K4LiGaF8 in C2/m | PBE | V/N: 15.9 A^3/atom
Bi2O3 in P-3m1 | PBE (remark: without LO-TO splitting) | highest-frequency Γ mode without LO–TO splitting: 405 cm-1
Sn3Ge3N8 in R-3m | r2SCAN (remark: doubtful) | enthalpy of formation: 0.11 eV atom⁻¹
NbReS₂Te₂ in Pmn2₁, +1.2% biaxial strain in the (001) plane | r2SCAN+D3(BJ) | lattice constant a: 3.398 Å | cell parameter along the b axis: 6.137 Å | c lattice constant: 12.96 Å | D_calc: 7.354 g/cm^3 | nearest-neighbor distance averaged over all atoms: 2.530 Å | shortest center-to-vertex distance in the Nb coordination polyhedron: 2.416 Å
HfZrSiGeTe8, sheet, on the lattice of HfTiSiGeTe8 | PBEsol | ionisation energy: 4.50 eV
GaB3PSb2As in Pm | LDA | enthalpy of formation: 0.21 eV atom⁻¹
Hf₄CN₃ in R-3m, +3% uniaxial strain along [0001] | PBEsol | computed energy gap: 0.00 eV
HfMoN₂ in P-6m2 | MACE-MPA-0 (machine-learned potential) (remark: without LO-TO splitting) | highest-frequency Γ mode without LO–TO splitting: 406 cm-1